Computed values

We ran GGA-PBE on the (110) surface of TiVGe4 [F222] (6.5 Å film) and found that its surface energy per unit area is 1.15 J/m2.

We ran GGA-PBE on the (100) surface of HfTiGe2Si2 [C2] (8.7 Å film) (remark: doubtful: it includes the strain energy of another functional's geometry) and found that its surface energy per unit area is 1.48 J/m2.

When the (11-20) ordered Cd0.2Zn0.8Te surface [R3m] (slab thickness = 4.3 Å) is calculated with GGA-PBEsol, the surface energy per unit area is 0.26 J/m2.

We ran WC on the (010) Na2Te surface [Pnma] (slab thickness = 9.6 Å) (remark: doubtful: it includes the strain energy of another functional's geometry) and found that its surface energy per unit area is 0.32 J/m2.